DFT results

The etch step (*Si)(*SiH)2SiH + HF(g) → (*Si)(*SiH)2SiF + H2(g) (HF replacing H) on Si(110) surface with each topmost Si atom bonded to one H atom (simulation cell of 1.25 nm²) was studied in r2SCAN+rVV10, where its dipole change Δμ per cell along the outward surface normal (TS minus starting surface) equals -0.13 e Å, its transition-state Hirshfeld charge of the reacting silicon atom equals 0.15 e, its transition-state Hirshfeld charge of the reacting fluorine atom equals -0.19 e and its change in perpendicular dipole moment per cell from the starting surface to the end of the step (positive towards the vacuum, any evolved gas removed) equals -0.10 e Å.
The etch step (*O)2SiF2 + CHF3(g) → (*O)SiF3 + *OCHF2 (CHF3 breaking the Si-O back bond) on α-quartz SiO2(0001) surface with 9.7 F atoms/nm² (simulation cell of 1.44 nm²) was studied in r2SCAN+rVV10, where its dipole change Δμ per cell along the outward surface normal (TS minus starting surface) equals 0.51 e Å and its dipole change Δμ per cell along the outward surface normal (adsorbed-product state minus starting surface) equals -0.04 e Å.